{"formula": "B1 AlN", "case": "-1% biaxial strain in the (111) plane", "xc": "DFT (r2SCAN)", "lattice parameter a [Å]": 4.009, "volumetric mass density [g/cm^3]": 4.226, "⟨d_NN⟩ [Å]": 2.004, "distance from aluminum to the closest atom in its first coordination shell [Å]": 2.004, "longest Al–X distance (X = first-shell neighbor) [Å]": 2.004, "(111) out-of-plane strain [%]": 0.144, "lab value": "unstrained AlN (rocksalt, Fm-3m): a = 4.04 Å; unstrained AlN (wurtzite, P63mc): density = 3230 kg/m³ (300 K)"}
{"formula": "SnGe5", "sg": "P63mc", "xc": "DFT (r2SCAN)", "lattice parameter a [Å]": 4.108, "c-axis length [Å]": 20.38, "volumetric mass density [g/cm^3]": 5.373, "⟨d_NN⟩ [Å]": 2.494}
{"formula": "CuMg2Zr", "sg": "No. 123", "xc": "DFT (PBEsol)", "lattice parameter a [Å]": 3.002, "c-axis length [Å]": 8.115, "volumetric mass density [g/cm^3]": 4.619, "⟨d_NN⟩ [Å]": 2.777}
{"formula": "In4SiGeS2Te4", "sg": "Amm2", "xc": "DFT (PBEsol)", "lattice parameter a [Å]": 5.910, "lattice parameter b [Å]": 5.904, "c-axis length [Å]": 17.62, "volumetric mass density [g/cm^3]": 6.128, "⟨d_NN⟩ [Å]": 2.753, "distance from silicon to the closest atom in its first coordination shell [Å]": 2.313}